Calculations on the Tc_Al defect in AlN (charge +1, spin 1/2, about Cs symmetry, nucleus: Al with 4 N at 1.86 to 1.92 Å, 3.14 Å from the atom with the most spin, mean of 2 alike) with r2SCAN on HSE06 geometries yield a ²⁷Al nuclear quadrupole coupling constant (NQCC) of 5.12 MHz and a local spin population from Voronoi analysis of 0.005 electrons. Calculations on the Mg_Al–F_O pair in corundum (Al2O3) (charge +1, spin 1/2, about C1 symmetry, nucleus: Al with 6 O at 1.83 to 1.98 Å, 1.88 Å from the atom with the most spin) with r2SCAN on HSE06 geometries (remark: HSE06, which gave the structure, may spread the hole too far) yield a ²⁷Al nuclear quadrupole coupling constant (NQCC) of -2.02 MHz and a local spin population from Voronoi analysis of -0.007 electrons.